Within r2SCAN ΔSCF on r2SCAN+rVV10 geometries, a surface Ni atom (bonded to 9 Ni, and to Mo of the adsorbate; 0.1 Å below the adsorbate-free surface's top heavy atom) beside reacted MoO2Cl2 (split into ClMoO2 (on Ni) and Cl (on Ni)) on uncovered (111) face of nickel (coverage 1.20 per nm²) (remark: its lab check passed, but had no case like this; its calibration, in a metal, may not carry over; other products may be lower; about the mean of a spin-split line) is found to have an E$_B$(Ni 2p3/2) (E$_F$ = 0, calibrated to one experimental line) of 852.80 eV.